First-principles data

At the LDA level, a 4-layer stack of H-MoTe2 in AbA BcB AbA BaB stacking (site letters run upward through the stack, cations lowercase and anions uppercase) (remark: not checked against measurements; the LDA lacks long-range dispersion) shows an interlayer binding energy per unit area per interface of 14.28 meV Å⁻².
At the LDA level, a 4-layer stack of BN in Ab Ca Ab Bc stacking (site letters run upward through the stack, cations lowercase and anions uppercase) (remark: not checked against measurements; the LDA lacks long-range dispersion) shows an interlayer binding energy per unit area per interface of 10.30 meV Å⁻².
According to r2SCAN+rVV10, a 5-layer stack of MoS2 in AbA CaC AcA BaB AbA stacking (site letters run upward through the stack, cations lowercase and anions uppercase) (remark: not checked against measurements) has an interlayer binding energy per unit area per interface of 22.24 meV Å⁻², a potential step (top vacuum minus bottom vacuum) of 112.4 mV and a vertical 2D polarization (up is positive) of 0.995 pC/m.
According to optB86b-vdW, an antiparallel bilayer of Bi2Se3 on InSe sliding from AbbA BaCbA to AbbA CbAcB stacking (atomic planes listed from the bottom, A/B/C for anions, layers strained to share one in-plane unit cell) (remark: not checked against measurements; sensitive to the choice of valence shells) has an interlayer binding energy (in AbbA CbAcB stacking) of 20.61 meV/Å², a sliding barrier (out of AbbA CbAcB stacking) of 31.28 meV per unit cell, a sliding barrier per area (out of AbbA CbAcB stacking) of 2.167 meV/Å², a sliding barrier (out of AbbA BaCbA stacking) of 14.16 meV per unit cell and a peak interlayer shear stress (out of AbbA CbAcB stacking) of 445 MPa.
At the optB86b-vdW level, a parallel-oriented MoSe₂ bilayer during a lateral shift of its top layer from AbA BcB to AbA CaC stacking (anion sites in capitals, lowest plane first, at a biaxial strain of -2%) (remark: not checked against measurements; sensitive to the choice of valence shells) shows an interlayer E_bind of 25.03 meV Å⁻², an energy barrier for interlayer sliding of 15.16 meV per unit cell, an interlayer sliding barrier per unit area of 1.683 meV Å⁻² and a maximum interlayer shear stress of 458 MPa.
According to LDA, WSe₂ with 4 layers stacked AbA, CaC, AbA, BaB from the bottom up (site letters run upward through the stack, cations lowercase and anions uppercase) (remark: not checked against measurements; the LDA lacks long-range dispersion) has an interlayer binding energy per unit area per interface of 12.78 meV Å⁻².
At the r2SCAN+rVV10 level, 1L-WS₂ on polar 1L-CuBiP₂S₆ (2×2 WS₂ on the Cu-free side of a 1×1 polar layer, the latter strained to match with its dipole pointing away from the interface) (remark: not checked against measurements) shows an interlayer E_bind of 15.85 meV Å⁻², an interlayer gap Δz between the interfacial atomic planes of 3.320 angstrom, an electrostatic potential step ΔV (upper minus lower vacuum) of -0.309 V and a sheet density of electrons donated to WS₂ by the polar layer of 0.97 ×10¹² cm⁻².
According to r2SCAN+rVV10, 1L-MoS₂ on polar 1L-CuGaP₂Se₆ (2×2/1×1 stacking, polar layer strained to match, polarization pointing toward MoS₂ on its Cu side) (remark: not checked against measurements) has an interlayer E_bind of 17.80 meV Å⁻², an interlayer gap Δz between the interfacial atomic planes of 3.370 angstrom, an electrostatic potential step ΔV (upper minus lower vacuum) of 0.251 V and a sheet density of electrons donated to MoS₂ by the polar layer of 3.85 ×10¹² cm⁻².
According to LDA, a stack of α-In2Se3-type Ga2Se3 (fourfold side up), α-In2Se3-type Ga2Se3 (fourfold side down) and α-In2Se3-type Ga2Se3 (fourfold side up) (bottom to top) in AcBbA BcCaB CbAaC stacking (site letters run upward through the stack, cations lowercase and anions uppercase) (remark: not checked against measurements; the LDA lacks long-range dispersion) has an interlayer binding energy per unit area per interface of 9.85 meV Å⁻².
At the optB86b-vdW level, an antiparallel ZrSe₂ homobilayer switching from AbC AcB to AbC BaC stacking by interlayer sliding (anion sites in capitals, lowest plane first, at a biaxial strain of -2%) (remark: not checked against measurements; rough, as the gap is nearly or fully closed; sensitive to the choice of valence shells) shows an interlayer E_bind of 22.54 meV Å⁻², an energy barrier for interlayer sliding of 12.52 meV per unit cell, an interlayer sliding barrier per unit area of 1.063 meV Å⁻² and a maximum interlayer shear stress of 250 MPa.
According to rev-vdW-DF2, a 3-layer stack of α-In2Se3 (fourfold side down) in AbBcA BcCaB CaAbC stacking (site letters run upward through the stack, cations lowercase and anions uppercase) (remark: not checked against measurements; rough, as the gap is nearly or fully closed) has an interlayer binding energy per unit area per interface of 18.12 meV Å⁻², a potential step (top vacuum minus bottom vacuum) of -2323.5 mV and a vertical 2D polarization (up is positive) of -20.573 pC/m.
At the r2SCAN+rVV10 level, a 7-layer stack of WS2 in AbA BcB CaC AbA BcB CaC AbA stacking (sites lettered from the bottom, anions in capitals) (remark: not checked against measurements) shows an interlayer binding energy per unit area per interface of 22.43 meV Å⁻².
According to optB86b-vdW, an antiparallel bilayer of WS2 on MoS2 sliding from AbA BaB to AbA CbC stacking (atomic planes listed from the bottom, A/B/C for anions, layers strained to share one in-plane unit cell) (remark: not checked against measurements; sensitive to the choice of valence shells) has an interlayer E_bind for AbA BaB stacking of 25.12 meV Å⁻², an energy barrier for sliding out of AbA BaB stacking of 21.91 meV per unit cell, an E_barrier/area for interlayer sliding from AbA BaB of 2.526 meV Å⁻², a sliding energy barrier from AbA CbC stacking of 5.24 meV per unit cell and an interlayer τ_max (sliding from AbA BaB) of 570 MPa.
According to r2SCAN+rVV10, a 5-layer stack of GaSe in AbbA BccB CaaC AbbA BccB stacking (site letters run upward through the stack, cations lowercase and anions uppercase) (remark: not checked against measurements) has an interlayer binding energy per unit area per interface of 15.05 meV Å⁻², a potential step (top vacuum minus bottom vacuum) of -70.7 mV and a vertical 2D polarization (up is positive) of -0.626 pC/m.
At the r2SCAN+rVV10 level, 1L-SnS₂ on polar 1L-Ga₂Se₃ (α-In₂Se₃ type) (1×1 on 1×1, polar layer lattice-matched by strain and polarized toward SnS₂, contact on its tetrahedral side) (remark: not checked against measurements; rough, as the gap is nearly or fully closed) shows an interlayer E_bind of 16.34 meV Å⁻², an interlayer gap Δz between the interfacial atomic planes of 3.180 angstrom and a sheet density of electrons donated to SnS₂ by the polar layer of 11.82 ×10¹² cm⁻².
At the LDA level, an antiparallel SnSe₂ homobilayer switching from AbC AcB to AbC BaC stacking by interlayer sliding (anion sites in capitals, lowest plane first, at a biaxial strain of +4%) (remark: not checked against measurements; the LDA lacks long-range dispersion) shows an interlayer E_bind of 16.87 meV Å⁻².
At the rev-vdW-DF2 level, a bilayer of MoSSe (Se-Mo-S from the bottom) on MoSe2 sliding from AbA BaB to AbA CbC stacking (atomic planes listed from the bottom, A/B/C for anions, layers strained to share one in-plane unit cell) (remark: not checked against measurements; sensitive to the choice of valence shells) shows an interlayer E_bind for AbA BaB stacking of 23.00 meV Å⁻², an energy barrier for sliding out of AbA BaB stacking of 29.64 meV per unit cell, an E_barrier/area for interlayer sliding from AbA BaB of 3.222 meV Å⁻², a sliding energy barrier from AbA CbC stacking of 3.19 meV per unit cell and an interlayer τ_max (sliding from AbA BaB) of 659 MPa.
At the LDA level, a stack of WSe2, MoSe2 and WSe2 (bottom to top) in AbA BcB AbA stacking (sites lettered from the bottom, anions in capitals, strained to a common lattice) (remark: not checked against measurements; the LDA lacks long-range dispersion) shows an interlayer binding energy per unit area per interface of 12.89 meV Å⁻².
At the optB86b-vdW level, a bilayer of MoSSe (Se-Mo-S from the bottom) on MoSSe (S-Mo-Se from the bottom) sliding from AbA BaB to AbA CbC stacking (site letters run upward through the stack, cations lowercase and anions uppercase) (remark: not checked against measurements; sensitive to the choice of valence shells) shows an interlayer E_bind for AbA BaB stacking of 25.44 meV Å⁻², an energy barrier for sliding out of AbA BaB stacking of 29.56 meV per unit cell, an E_barrier/area for interlayer sliding from AbA BaB of 3.281 meV Å⁻², a sliding energy barrier from AbA CbC stacking of 2.20 meV per unit cell and an interlayer τ_max (sliding from AbA BaB) of 667 MPa.
At the optB86b-vdW level, 1L-BN on polar 1L-CuBiP₂Se₆ (√7×√7/1×1 supercell, twist angle 19°, polar layer strained to match, its polarization pointing toward BN, which is on its Cu side) (remark: not checked against measurements) shows an interlayer E_bind of 19.30 meV Å⁻², an interlayer gap Δz between the interfacial atomic planes of 3.410 angstrom and an electrostatic potential step ΔV (upper minus lower vacuum) of 0.485 V.
According to rev-vdW-DF2, 1L-WSe₂ on polar 1L-In₂S₃ (α-In₂Se₃ type) (WSe₂ (2×2) rotated 30° on the four-coordinate face of the polar monolayer (√3×√3), the latter strained to match and polarized toward the interface) (remark: not checked against measurements) has an interlayer E_bind of 15.34 meV Å⁻² and an interlayer gap Δz between the interfacial atomic planes of 3.380 angstrom.
According to r2SCAN+rVV10, a 5-layer stack of InSe in AbbA BccB CaaC AbbA BccB stacking (site letters run upward through the stack, cations lowercase and anions uppercase) (remark: not checked against measurements) has an interlayer binding energy per unit area per interface of 14.89 meV Å⁻², a potential step (top vacuum minus bottom vacuum) of -1.9 mV and a vertical 2D polarization (up is positive) of -0.017 pC/m.
According to rev-vdW-DF2, an antiparallel bilayer of PtS2 on H-MoTe2 sliding from AbA BaC to AbA CbA stacking (sites lettered from the bottom, anions in capitals, strained to a common lattice) (remark: not checked against measurements; sensitive to the choice of valence shells) has an interlayer E_bind for AbA BaC stacking of 21.75 meV Å⁻², an energy barrier for sliding out of AbA BaC stacking of 26.07 meV per unit cell, an E_barrier/area for interlayer sliding from AbA BaC of 2.410 meV Å⁻², a sliding barrier (out of AbA CbA stacking) of 17.31 meV per unit cell and an interlayer τ_max (sliding from AbA BaC) of 523 MPa.